DFT results

r2SCAN-D4//PBE0-D3(BJ) gives the gas-phase reaction Al(C2H5)2Br → Al(C2H5)(CH2)Br + CH3 (remark: not checked against measurements) a 298 K enthalpy of reaction of 312.5 kJ/mol.
optB88-vdW//PBE0-D3(BJ) gives the gas-phase reaction CH3CH2CCH → CH3CHCCH + H (remark: not checked against measurements) a 298 K enthalpy of reaction of 348.5 kJ/mol.
r2SCAN-D4//PBE0-D3(BJ) gives the gas-phase reaction SbH2(OtBu) → SbH2(OH) + Me2C=CH2 (remark: not checked against measurements) a molar enthalpy of reaction, Δ_rH_m, at 298 K of 61.9 kJ/mol.
CCSD(T)//PBE0-D3(BJ) gives the gas-phase reaction SiCl3(NMe2) → SiHCl3 + MeN=CH2 (remark: not checked against measurements) a molar enthalpy of reaction, Δ_rH_m, at 298 K of 164.2 kJ/mol.
PW6B95-D3(BJ)//ωB97X-D3(BJ) predicts that the bimolecular gas-phase abstraction step H + BCl3 → BCl2 + HCl has a H(products) − H(reactants) at 298 K of 65.2 kJ/mol.
PW6B95-D3(BJ)//ωB97X-D3(BJ) predicts that the gas-phase ligand exchange HfCl4 + Al(C2H5)3 → Hf(C2H5)Cl3 + Al(C2H5)2Cl (remark: not checked against measurements) has a H(products) − H(reactants) at 298 K of 7.3 kJ/mol.
ωB97M-V//ωB97X-D3(BJ) gives the gas-phase reaction HfI4 + cyclo[NHSiH2NHSiH2] → Hf(NHSiH2NHSiH2I)I3 (second reactant: a molecular model of a silazane ring of two Si; surface modeled: silicon nitride) (remark: not checked against measurements; the new group bends back onto the metal, which a surface may not allow; a structure keeps a stray imaginary mode) a H(products) − H(reactants) at 298 K of -107.5 kJ/mol, a Gibbs free energy change for the reaction at 100 °C and 1 bar of -47.4 kJ/mol, a Gibbs free energy change for the reaction at 200 °C and 1 bar of -30.3 kJ/mol, a Gibbs free energy change for the reaction at 300 °C and 1 bar of -13.3 kJ/mol and a Gibbs free energy change for the reaction at 400 °C and 1 bar of 3.6 kJ/mol.
optB88-vdW//PBE0-D3(BJ) gives the gas-phase reaction Al(CH3)2Cl → Al(CH2)Cl + CH4 (remark: not checked against measurements) a 298 K enthalpy of reaction of 269.0 kJ/mol.
ωB97M(2)//PBE0-D3(BJ) predicts that the gas-phase reaction BH2(iPr) → BH3 + propene (remark: not checked against measurements) has a molar enthalpy of reaction, Δ_rH_m, at 298 K of 126.0 kJ/mol.
r2SCAN-D4//ωB97X-D3(BJ) predicts that the gas-phase reaction Hf(CH3)2Cp2 + cyclo[NHSiH2NHSiH2] → Hf(cyclo[NSiH2NHSiH2])(CH3)Cp2 + CH4 (second reactant: a molecular model of a silazane ring of two Si; surface modeled: silicon nitride) (remark: not checked against measurements; a structure keeps a stray imaginary mode) has a H(products) − H(reactants) at 298 K of -140.4 kJ/mol.
r2SCAN+rVV10//PBE0-D3(BJ) predicts that the gas-phase reaction SiCl3OCH(CH2N(CH3)2)(CH3) → CH3N(CH3)CH2C(CH3)O + SiHCl3 (remark: not checked against measurements) has a 298 K enthalpy of reaction of 179.1 kJ/mol.
PBE0-D3(BJ) gives the gas-phase reaction InCl2(NHEt) → InCl2(NH2) + C2H4 (remark: not checked against measurements) a molar enthalpy of reaction, Δ_rH_m, at 298 K of 79.5 kJ/mol and a reaction entropy ΔSr (298 K, 1 bar) of 157 J/(mol K).
r2SCAN-D4//ωB97X-D3(BJ) predicts that gas-phase ligand exchange between PtCl2(CO)2 and Al(CH3)3 to form Pt(CH3)Cl(CO)2 and Al(CH3)2Cl (remark: not checked against measurements) has a H(products) − H(reactants) at 298 K of -106.4 kJ/mol.
PBE0-D3(BJ)//ωB97X-D3(BJ) predicts that the gas-phase silylation NiCp2 + SiH4 → Ni(SiH3)Cp + CpH (remark: not checked against measurements) has a H(products) − H(reactants) at 298 K of 136.1 kJ/mol.
PBE0-D3(BJ) gives the gas-phase reaction Al(N(CH3)2)2(acac) → Al(N(CH3)2)(CH3N)(acac) + CH3 (acac: acetylacetonate) (remark: not checked against measurements) a 298 K enthalpy of reaction of 353.8 kJ/mol and a reaction entropy ΔS at T = 298 K and p = 1 bar of 192 J/(mol K).
ωB97M-V//PBE0-D3(BJ) predicts that the gas-phase reaction CH3CCC(CH3)O → CH3C(O)CCCH2 + H (remark: not checked against measurements) has a 298 K enthalpy of reaction of 375.0 kJ/mol.
PBE0-D3(BJ) predicts that the gas-phase reaction Sn(OiPr)4 + H2O → Sn(OH)(OiPr)3 + iPrOH (remark: not checked against measurements) has a molar enthalpy of reaction, Δ_rH_m, at 298 K of 6.8 kJ/mol and a reaction entropy ΔSr (298 K, 1 bar) of 58 J/(mol K).
PBE0-D3(BJ) predicts that the gas-phase reaction Co(acac)2 + HF → CoF(acac) + Hacac (acac: acetylacetonato) (remark: not checked against measurements) has a molar enthalpy of reaction, Δ_rH_m, at 298 K of 77.6 kJ/mol and a reaction entropy ΔSr (298 K, 1 bar) of 64 J/(mol K).
r2SCAN-D4//ωB97X-D3(BJ) gives gas-phase ligand exchange between Ta(CH3O)5 and BH3 to form TaH(CH3O)4 and BH2OCH3 (remark: not checked against measurements) a H(products) − H(reactants) at 298 K of -24.9 kJ/mol.
ωB97M-V//PBE0-D3(BJ) in PySCF gives the gas-phase reaction CoBr2 + H2 → CoHBr + HBr (remark: not checked against measurements) a molar enthalpy of reaction, Δ_rH_m, at 298 K of 152.5 kJ/mol.
PW6B95-D3(BJ)//ωB97X-D3(BJ) gives the homogeneous gas-phase protolytic reaction between SiCl4 and H2O2 producing SiCl3OOH and HCl a H(products) − H(reactants) at 298 K of -3.0 kJ/mol.
PW6B95-D3(BJ)//ωB97X-D3(BJ) gives the gas-phase oxidative addition Ni(CO)3 + CH4 → NiH(CH3)(CO)3 (remark: the same calculation in ωB97M-V missed its lab check on transition metals' reaction enthalpies; a species has a lower, rearranged form; the path may end in a higher isomer of the product) a H(products) − H(reactants) at 298 K of 145.0 kJ/mol.
optB88-vdW//PBE0-D3(BJ) predicts that the gas-phase reaction CH3CH(CH3)CH(CH3)CH3 → 2 CH3CHCH3 (remark: not checked against measurements) has a 298 K enthalpy of reaction of 322.7 kJ/mol.
PBE0-D3(BJ) gives the gas-phase reaction Co(acac)2 + H2O → Co(OH)(acac) + Hacac (acac: acetylacetonato) (remark: not checked against measurements) a molar enthalpy of reaction, Δ_rH_m, at 298 K of 117.8 kJ/mol and a reaction entropy ΔSr (298 K, 1 bar) of 66 J/(mol K).
ωB97M-V//ωB97X-D3(BJ) predicts that the gas-phase abstraction Ir(acac)(CO)2 + NH2 → Ir(CH3C(O)CHC(CH2)O)(CO)2 + NH3 (acac: acetylacetonate) (remark: this method missed its lab check on transition metals' reaction enthalpies) has a H(products) − H(reactants) at 298 K of -52.1 kJ/mol, a Gibbs free energy change for the reaction at 100 °C and 1 bar of -52.3 kJ/mol, a Gibbs free energy change for the reaction at 200 °C and 1 bar of -52.7 kJ/mol, a Gibbs free energy change for the reaction at 300 °C and 1 bar of -53.2 kJ/mol and a Gibbs free energy change for the reaction at 400 °C and 1 bar of -53.7 kJ/mol.
ωB97M-V//PBE0-D3(BJ) predicts that the gas-phase reaction SiH3(NEt2) → SiH4 + EtN=CHMe (remark: not checked against measurements) has a molar enthalpy of reaction, Δ_rH_m, at 298 K of 113.1 kJ/mol, a ΔG_rxn at 298 K and 1 bar of 69 kJ/mol, a ΔG_rxn at 500 K and 1 bar of 38 kJ/mol and a ΔG_rxn at 700 K and 1 bar of 7 kJ/mol.
r2SCAN+rVV10//PBE0-D3(BJ) gives the gas-phase reaction Hf(N(CH3)2)3Cp → Hf(N(CH3)2)3 + Cp (remark: not checked against measurements) a 298 K enthalpy of reaction of 401.9 kJ/mol.
PBE0-D3(BJ) gives the gas-phase reaction GeH3Cl → GeH2 + HCl (remark: not checked against measurements) a molar enthalpy of reaction, Δ_rH_m, at 298 K of 220.6 kJ/mol and a reaction entropy ΔSr (298 K, 1 bar) of 143 J/(mol K).
PBE0-D3(BJ) gives the gas-phase reaction Hf(NMe2)4 + H2O → Hf(NMe2)3(OH) + HNMe2 (remark: not checked against measurements) a molar enthalpy of reaction, Δ_rH_m, at 298 K of -56.0 kJ/mol and a reaction entropy ΔSr (298 K, 1 bar) of 36 J/(mol K).
rev-vdW-DF2//PBE0-D3(BJ) predicts that the gas-phase reaction SiH3CH2CHCH2 → SiH3CHCHCH2 + H (remark: not checked against measurements) has a 298 K enthalpy of reaction of 348.2 kJ/mol.
CCSD(T)//PBE0-D3(BJ) gives the gas-phase reaction SiMeCl3 + NH3 → SiCl3(NH2) + CH4 a molar enthalpy of reaction, Δ_rH_m, at 298 K of -55.3 kJ/mol.
ωB97M(2)//PBE0-D3(BJ) predicts that the gas-phase reaction AlH(CH3)2 → Al(CH3) + CH4 (remark: not checked against measurements) has a 298 K enthalpy of reaction of 99.8 kJ/mol.